TASK on r²SCAN geometries run on bulk SiGe (F-43m) in which 1.56% of the germanium sites are occupied by phosphorus (impurity density 3.7×10²⁰ cm⁻³), ordered alloy, periodically repeated neutral dopants, lattice constants fixed at the undoped r2SCAN values, no SOC (remark: the same calculation in HSE06 missed its lab check) finished: calculated ΔEg (undoped host, same electron density, jellium background) = -0.013 eV, optical effective mass for the same electron doping modelled by a uniform neutralising background instead of dopants = 0.322 m₀, unscreened ħω_p (undoped host, same electron count, jellium background) = 1.25 eV
LAK on r²SCAN geometries run on bulk SiGe (F-43m) in which 0.926% of the silicon sites are occupied by boron (impurity density 2.2×10²⁰ cm⁻³), ordered alloy, periodically repeated neutral dopants, lattice constants fixed at the undoped r2SCAN values, no SOC (remark: the same calculation in HSE06 missed its lab check) finished: calculated carrier-induced bandgap shift at matched hole density (undoped host, uniform neutralising background) = 0.004 eV, m*_opt (undoped host + jellium, same hole concentration) = 0.305 m₀, unscreened plasma energy of the pristine host with as many holes and a uniform compensating background charge = 0.991 eV
LAK on r²SCAN geometries run on bulk SiGe (F-43m) in which 0.926% of the silicon sites are occupied by gallium (impurity density 2.2×10²⁰ cm⁻³), ordered alloy, periodically repeated neutral dopants, lattice constants fixed at the undoped r2SCAN values, no SOC (remark: the same calculation in HSE06 missed its lab check) finished: calculated carrier-induced bandgap shift at matched hole density (undoped host, uniform neutralising background) = 0.004 eV, m*_opt (undoped host + jellium, same hole concentration) = 0.305 m₀, unscreened plasma energy of the pristine host with as many holes and a uniform compensating background charge = 0.991 eV
TASK on r²SCAN geometries run on Te-doped GaN (P63mc, 2.08% of N sites substituted, 9.2×10²⁰ cm⁻³), neutral dopants in a periodic supercell, undoped r2SCAN lattice parameters, without SOC (remark: the same calculation in HSE06 missed its lab check) finished: calculated ΔEg (undoped host, same electron density, jellium background) = -0.034 eV, increase in the absorption threshold energy on adding the same number of electrons to the undoped host in jellium = 1.285 eV, optical effective mass for the same electron doping modelled by a uniform neutralising background instead of dopants = 0.405 m₀, unscreened ħω_p (undoped host, same electron count, jellium background) = 1.76 eV
HSE06 on r²SCAN geometries run on heavily doped Ge (Fd-3m) with In substituting for 1.56% of the host atoms (6.8×10²⁰ cm⁻³), neutral dopants on a regular lattice, r2SCAN cell of the dopant-free crystal, SOC off, L valley used for the CBM (remark: this method missed its lab check; the band edge that is followed isn't the host's outermost in this method) finished: calculated carrier-induced bandgap shift at matched hole density (undoped host, uniform neutralising background) = -0.015 eV
DFT (r2SCAN) run on Ge (Fd-3m) with Bi on 0.781% of the Ge sites (3.4×10²⁰ cm⁻³), periodic array of neutral dopants, at the undoped r2SCAN lattice, no spin-orbit coupling, conduction band edge taken at L (remark: the same calculation in HSE06 missed its lab check; the band edge that is followed isn't the host's outermost in this method) finished: calculated ΔEg (undoped host, same electron density, jellium background) = -0.003 eV
TASK on r²SCAN geometries run on heavily doped Si (Fd-3m) with B substituting for 1.85% of the host atoms (9.2×10²⁰ cm⁻³), neutral dopants in a periodic supercell, undoped r2SCAN lattice parameters, without SOC (remark: the same calculation in HSE06 missed its lab check) finished: calculated carrier-induced bandgap shift at matched hole density (undoped host, uniform neutralising background) = 0.020 eV, m*_opt (undoped host + jellium, same hole concentration) = 0.339 m₀, unscreened plasma energy of the pristine host with as many holes and a uniform compensating background charge = 1.93 eV
LAK on r²SCAN geometries run on 4H polytype of SiC (P6₃mc) with phosphorus substituted for 2.78% of its carbon atoms (1.3×10²¹ dopants per cm³), periodically repeated neutral dopants, h site coordinated by 4 Si, r2SCAN lattice constants of the pristine host, site symmetry 3m, no SOC (remark: the same calculation in HSE06 missed its lab check; another form is close in energy, and other methods may prefer it) finished: calculated ΔEg (undoped host, same electron density, jellium background) = -0.034 eV, optical effective mass for the same electron doping modelled by a uniform neutralising background instead of dopants = 0.454 m₀, unscreened ħω_p (undoped host, same electron count, jellium background) = 2.02 eV